With optB86b-vdW, we obtain for Cu2F in R-3m a net magnetic moment μ of 0.00 μB/atom.
Calculations on Zn5Hg2Se5 in Pm with r2SCAN+rVV10 yield a net magnetic moment μ of 0.00 μB/atom.
Calculations on AlYSeS2 in Pnma with r2SCAN+rVV10 yield a net magnetic moment μ of 0.00 μB/atom.
Calculations on BaLa2MnSe5 in I4/mcm with r2SCAN meta-GGA yield a net magnetic moment μ of 0.00 μB/atom.
With r2SCAN meta-GGA, we obtain for Ca2La2Ag2Se3S3 in Pmn21 a net magnetic moment μ of 0.00 μB/atom.
Calculations on AlGeO3 in P63/mcm with HSE06 hybrid DFT yield a net magnetic moment μ of 0.00 μB/atom.
Calculations on Zr2GeN4 in Fd-3m with r2SCAN meta-GGA yield a net magnetic moment μ of 0.00 μB/atom.
Calculations on LiAs3O8 in Cmmm with r2SCAN meta-GGA yield a net magnetic moment μ of 0.00 μB/atom.